DFT results

We ran RPBE on N at the S position paired with Cl at the S position in 2H-tungsten disulfide in P63/mmc, no. 194 (2H polytype, at the measured lattice, charge 0, C3v symmetry) and found that its mean distance from N to 3 W neighbours (for the defect's N) is 2.011 Å.